Simulation summary

Calculations on a Zn atom (bonded to 4 O; 3.88 Å from the defect) (the higher in coupling of 2 such) at an O vacancy holding one H (charge -1; as H on metal; the missing O was bonded to 1 In and 3 Ga; nearest metals Ga at 2.0 Å, Ga at 2.2 Å, Ga at 2.5 Å, In at 2.5 Å and In at 2.9 Å) in amorphous-phase InGaZnO4 with LAK on r2SCAN geometries (remark: such values missed their lab check; a learned potential made the glass; metals trap two of the electrons, and in HSE06 such forms are almost never as stable as charge +1) yield a ⁶⁷Zn quadrupolar coupling constant C_Q of 49.8 MHz.